Computed values

the HP-LaPtSn(11-20) surface was studied in r²SCAN, where its E_surf equals 1.14 J m-2.
Within r²SCAN, the tetragonal Ga6Y(101) surface (P4/nbm) is found to have an E_surf of 0.87 J m-2.
Within r²SCAN, the (211) surface of Co3CdN (Pm-3m) is found to have an E_surf of 1.68 J m-2.
The (100) surface of Tl2Ag2GeTe4 (Fmm2) was studied in r²SCAN, where its E_surf equals 0.14 J m-2.
the orthorhombic calcium metastannate(001) surface was studied in r²SCAN, where its E_surf equals 1.44 J m-2.
the trigonal N27Sc18Y8Zn(20-21) surface (P3m1) was studied in r²SCAN, where its E_surf equals 1.41 J m-2.
The (0001) surface of hexagonal CaAl12O19 (calcium hexaluminate) (P63/mmc) was studied in r²SCAN (remark: may be polar), where its E_surf equals 1.83 J m-2.
the hexagonal NSi3Zr5(10-12) surface (P63/mcm) was studied in r²SCAN, where its E_surf equals 2.05 J m-2.
the rhombohedral BiCdSbSn(10-14) surface (R3m) was studied in r2SCAN+rVV10, where its E_surf equals 0.41 J m-2.
Within r²SCAN, the trigonal ordered Ge0.25Si0.75O2(01-11) surface (P3221) is found to have an E_surf of 1.58 J m-2.
the tetragonal Al4GeSb2Se(101) surface (I-42m) was studied in r2SCAN+rVV10, where its E_surf equals 0.82 J m-2.
Within r²SCAN, the (11-1) surface of CrTa11N12 (C2) is found to have an E_surf of 2.60 J m-2.
Within r²SCAN, the (061) surface of ZrSi2 (Cmcm) is found to have an E_surf of 1.51 J m-2.
The (001) surface of NdCo9Ga4 (I4/mcm) was studied in r²SCAN, where its E_surf equals 1.75 J m-2.
the triclinic Bi17CoO36Y6(120) surface (P1) was studied in r²SCAN (remark: perhaps lowered by a distortion), where its E_surf equals 0.42 J m-2.
Within r²SCAN, the hexagonal Ca2Ge7Pd12(10-10) surface (P-6) is found to have an E_surf of 1.16 J m-2.
Within r²SCAN, the rhombohedral MgO3Pb(0001) surface (R-3) is found to have an E_surf of 1.08 J m-2.
the mercury pyroantimonate pyrochlore(331) surface was studied in r2SCAN+rVV10 (remark: may be polar), where its E_surf equals 1.70 J m-2.
the tetragonal CoIn3(101) surface (P42/mnm) (spin-restricted) was studied in RPBE, where its E_surf equals 0.62 J m-2.
the alpha-PbO2-type germanium(IV) oxide(021) surface (Pbcn) was studied in PBEsol, where its E_surf equals 1.20 J m-2.
the triclinic CoFe9Mn3(03-1) surface (P1) was studied in r²SCAN, where its E_surf equals 2.46 J m-2.
Within r²SCAN, the scheelite-type barium tungsten oxide(101) surface is found to have an E_surf of 0.54 J m-2.
the monoclinic BaCa15Ge16O48(010) surface (Cm) was studied in r²SCAN, where its E_surf equals 1.26 J m-2.
the orthorhombic Al3GeZr4(100) surface (Pmm2) was studied in r²SCAN, where its E_surf equals 1.86 J m-2.
Within r²SCAN, the tetragonal Au4Cu3Pd(102) surface (P4/mmm) is found to have an E_surf of 1.31 J m-2.
The (10-1) surface of Na2Ga2S3 (C2/m) was studied in r2SCAN+rVV10, where its E_surf equals 0.54 J m-2.
the orthorhombic As4Au2Ba(001) surface (Fddd) was studied in r2SCAN+rVV10, where its E_surf equals 0.54 J m-2.
Within r2SCAN+rVV10, the monoclinic La5Te7(001) surface (C2/m) is found to have an E_surf of 0.53 J m-2.
Within r²SCAN, the (01-12) surface of Li2TaNbO6 (R3) is found to have an E_surf of 0.97 J m-2.
the tetragonal Ga2LaMg6(001) surface (P4/mmm) was studied in r²SCAN, where its E_surf equals 0.82 J m-2.
The (102) surface of Ag2GaAlS4 (I-4) was studied in r²SCAN, where its E_surf equals 0.57 J m-2.
Within r²SCAN, the monoclinic Ge11N16Zr(101) surface (Pm) (remark: may be polar) is found to have an E_surf of 1.65 J m-2.